Calculated properties

At the r2SCAN meta-GGA level, the Ga interstitial in Hf1 N1 Zr3 [Pmn21] shows a binding energy of one added Ga atom of -1.07 eV, a volume that one added Ga atom takes up of 22.0 Å³ and a change of the cell's net moment with one Ga atom added of 0.00 μB.
According to r2SCAN+rVV10, Co1 Pd1 Ti4 [P4/mmm] has a formation energy of -0.35 eV per atom.
According to r2SCAN meta-GGA, scandium(III) telluride [Fddd] has a formation energy of -1.44 eV per atom.
According to r2SCAN meta-GGA, Co5 Ti3 [Cmmm] has a volume of 12.6 Å³ per atom.